Calculated properties

Task: estimate the DD-RSH-CAM result for interstitial Fe in 4H-SiC (P63mc).
Answer: distance between Fe and its nearest neighbor C in the +2 charge state 2.02 angstrom, distance between Fe and its nearest neighbor C in the +1 charge state 2.10 angstrom and distance between Fe and its nearest neighbor C in the -1 charge state 1.95 angstrom